Calculated properties

Task: estimate the rev-vdW-DF2//r2SCAN+rVV10 result for 1-octanethiol adsorbed on OH-terminated amorphous HfO2 (6.7 OH nm⁻²) (2.39 nm² supercell) (remark: not checked against measurements; one patch of a glass that a learned potential made).
Answer: energy change on adsorption of the intact molecule (negative if bound) -1.27 eV

Q: What does optB88-vdW//r2SCAN+rVV10 give for tricarbonyl(trimethylenemethane)ruthenium adsorbed on a full inhibitor layer of diethyl sulfide (bound by Et2S → C2H5S* + C2H5*; 2.5 per nm²), less one molecule per cell, on bare Ru(0001) (1.57 nm² cell) (remark: not checked against measurements; the inhibitors move aside, over an unknown barrier)?
A: The energy change on adsorption of the intact molecule (negative if bound) is -3.30 eV.

Q: What does optB88-vdW//r2SCAN+rVV10 give for TiBr4 adsorbed on a full inhibitor layer of aniline (bound by aniline → C6H6N* + ½ H2; 4.5 per nm²), less one molecule per cell, on bare TiN(100) (1.78 nm² cell) (remark: not checked against measurements)?
A: The energy change on adsorption of the intact molecule (negative if bound) is -0.76 eV.

Task: estimate the HSE06-D3(BJ)//r2SCAN+rVV10 result for tetrakis(dimethylamido)hafnium adsorbed on a full inhibitor layer of (dimethylamino)dimethyl(octyl)silane (bound by SiMe2(nOct)(NMe2) + H* → SiC10H23* + C2H7N; 2.8 per nm²), less one molecule per cell, on OH-terminated amorphous SiO2 (4.1 OH nm⁻²) (1.45 nm² supercell) (remark: not checked against measurements; a better pose may have been missed; one patch of a glass that a learned potential made; the reference layer relaxed to a lower form; the slab has a lower form).
Answer: energy change on adsorption of the intact molecule (negative if bound) -0.85 eV